Calculated properties

| Formula | System | Method | Remark | Result |
|---|---|---|---|---|
| the aqueous cleavage of the Ge-O bond of GeCl3-OGeH3 (a cluster model of GeO2) by H3PO4 | 3 further explicit waters, etchant at 1 mol/L, associative path | LC-ωPBE-D3(BJ)/SMD//B3LYP-D4 | this method missed its lab check | complexation free energy at 25 °C (reactant complex minus separated reactants) 34.4 kJ/mol; relative Gibbs energy of TS1 (Ge-O formation, 25 °C, separated reactants taken as zero) 44.1 kJ/mol; relative free energy ΔG of the adduct IM1 at 25 °C (separated reactants taken as zero) 27.0 kJ/mol; Gibbs free energy of TS2 (2 H transfers) relative to the separated reactants at 25 °C 43.7 kJ/mol; G_rel of intermediate 2 (adduct, 25 °C, reference: reactants at infinite separation) 43.4 kJ/mol; Gibbs free energy change from the isolated reactants to transition state 3 (germanium–oxygen bond scission) at 25 °C 58.9 kJ/mol |
| Y–O bond cleavage in Y(OH)₂(H₂O)-OY(OH)₂(H₂O) (a cluster model of Y₂O₃) by HF in aqueous solution | plus 3 explicit H2O, etchant conc. 1 M, route beginning with attachment of the incoming group to the metal | ωB97M-V/SMD//B3LYP-D4 | this method missed its lab check; includes the metal's uptake of water; the metal may hold too few waters; forms with a further bridge, which can be much lower, were left out | complexation free energy at 25 °C (reactant complex minus separated reactants) -102.7 kJ/mol; relative Gibbs energy of TS1 (Y-F formation, 25 °C, separated reactants taken as zero) -85.1 kJ/mol; free energy at 25 °C of the intermediate with the bond unbroken and a new non-aqua ligand on the metal centre, relative to the isolated reactants -121.0 kJ/mol; Gibbs free energy of TS2 (Y–O bond cleavage) relative to the separated reactants at 25 °C -80.8 kJ/mol; G(product complex) − G(separated reactants) at 25 °C -89.7 kJ/mol |